First-principles data

rev-vdW-DF2 predicts that tetragonal cupric oxide (P4/nmm) has a mean density of states in a window of roughly ±0.4 eV centred on EF of 0.483 states/eV per atom and a highest Γ-point phonon frequency of the simulation cell of 581.9 cm⁻¹.

DFT-PBEsol gives cubic SnOSe (P2_13) (remark: doubtful) a mean density of states in a window of roughly ±0.4 eV centred on EF of 0.043 states/eV per atom.

DFT-r2SCAN predicts that monoclinic Hf2Ru5N7 (C2/m) has a mean density of states in a window of roughly ±0.4 eV centred on EF of 0.380 states/eV per atom.

r2SCAN+rVV10 predicts that monoclinic WTiV2S8 (C2/m) has a mean density of states in a window of roughly ±0.4 eV centred on EF of 0.524 states/eV per atom, a spin polarization around the Fermi energy of 45.76 % and a max. atomic spin moment ms of 1.397 μ_B.

DFT-PBEsol predicts that orthorhombic Zr2TaCo2Si3 (Cmc2_1) (-1.6% (001) biaxial strain) has a mean density of states in a window of roughly ±0.4 eV centred on EF of 0.644 states/eV per atom, an energy relative to the unstrained structure of 9.286 meV per atom and an average in-plane stress (tensile positive) of -6.550 GPa.

DFT-PBEsol predicts that PtNi4CuAl6 (Pm) (+1.5% uniaxial strain along [010], other dimensions held) has a mean density of states in a window of roughly ±0.4 eV centred on EF of 0.330 states/eV per atom, an energy relative to the unstrained structure of 1.750 meV per atom and a σ (uniaxial, tension positive) of 2.977 GPa.

DFT-PBE predicts that monoclinic W2MoReTe8 (Pm) (ε_[100] = +1.6%, uniaxial) has a mean density of states in a window of roughly ±0.4 eV centred on EF of 0.367 states/eV per atom.

DFT (LDA) predicts that CoPdNi2Si8 (Cm) (+1.6% biaxial strain in the (001) plane) has a mean density of states in a window of roughly ±0.4 eV centred on EF of 0.230 states/eV per atom.

DFT-PBE gives orthorhombic MgRu6As2P2 (Amm2) (+2% biaxial strain in (001), no Poisson relaxation) a mean density of states in a window of roughly ±0.4 eV centred on EF of 0.674 states/eV per atom, an energy relative to the unstrained structure of 15.53 meV per atom and an average in-plane stress (tensile positive) of 8.387 GPa.

DFT-PBE predicts that cubic Zr4Co7Ge6 (Im-3m) (under uniaxial strain of +1% in the [001] direction, other dimensions fixed) has a mean density of states in a window of roughly ±0.4 eV centred on EF of 0.544 states/eV per atom, an energy relative to the unstrained structure of 1.246 meV per atom and a σ (uniaxial, tension positive) of 2.744 GPa.

DFT-PBEsol gives trigonal Bi2Te (P-3m1) (+1.5% (0001) biaxial strain) (remark: doubtful) a mean density of states in a window of roughly ±0.4 eV centred on EF of 0.567 states/eV per atom.

DFT-PBE predicts that cubic MnPtAgPb (F-43m) has a mean density of states in a window of roughly ±0.4 eV centred on EF of 0.419 states/eV per atom, a spin polarization around the Fermi energy of -15.58 % and a max. atomic spin moment ms of 3.832 μ_B.